Simulation summary

rock-salt MgO, H_i-F_O pair, charge +1, spin 1/2, about C3v symmetry, nucleus: Mg with 6 O at 2.08 to 2.12 Å, 3.59 Å from the atom with the most spin, mean of 6 alike / r2SCAN on HSE06 geometries (remark: this charge is never the stable one; the isotropic part lacks core polarization) / isotropic HFCC of magnesium-25: -0.81 MHz / axial component b of the ²⁵Mg hyperfine tensor (A∥ = A_iso + 2b): -0.20 MHz